Calculated properties

* MgZn3O4 in P3m1, biaxially strained by -2.4% in the (11-20) plane: DFT-PBEsol lowest zone-centre optic mode frequency (negative when imaginary) 68.91 1/cm
* HfTiSi4 in Amm2, -1% uniaxial strain parallel to [001]: DFT-PBE (remark: doubtful: the average over energy may be far from the value at the Fermi level itself, and can even change the other way) near-Fermi-level density of states (DOS, window half-width ≈ 0.2 eV) 0.242 states/eV per atom
* CaMnO2 in C2/m, ε_biax = -2.4% in the (001) plane, all other strains zero: rigid-ion Morse (force field) energy relative to the unstrained structure 13.07 meV atom⁻¹, average in-plane normal stress (+ tensile, − compressive) -7.511 GPa
* 4H-SiC: DFT-PBEsol E_form -0.27 eV/atom [measured: formation enthalpy = -66.6 kJ/mol (4H)]
* Lu2RuFeSi2 in P-4m2: DFT (LDA) (remark: doubtful: it includes the strain energy of another functional's geometry) E_form -0.75 eV/atom
* CuZn3SbO6 in R-3c: DFT-r2SCAN (remark: doubtful) near-Fermi-level density of states (DOS, window half-width ≈ 0.4 eV) 0.059 states/eV per atom
* NaLaSn2O6 in Fm-3m: DFT-PBE atomic volume 13.5 Å3/atom
* CoCuGe2 in Pnnm: PET-OMat-S (machine-learned potential) polycrystalline shear modulus in the Voigt-Reuss-Hill approximation 39.60 GPa, Young's modulus (Voigt–Reuss–Hill average) 107.5 GPa
* RuNiGe2 in P21: DFT-r2SCAN atomic volume 13.4 Å3/atom
* GaBP2 in R3m, on the lattice of InBP2: DFT-PBE ⟨dNN⟩ 2.186 Å, average of the 4 shortest interatomic distances from the Ga site 2.403 Å
* Hf3Ta2Se8Te2 in P3m1, at p = 0.5 GPa: r2SCAN+D3(BJ) relative volume change -1.534 %
* V2CN in P-3m1: DFT-PBEsol cell length a 2.775 Å, unit-cell parameter c 10.49 Å, D_calc 6.073 g cm⁻³, ⟨dNN⟩ 2.067 Å, distance from vanadium to the closest atom in its first coordination shell 2.059 Å, first-shell V bond distance (max.) 2.077 Å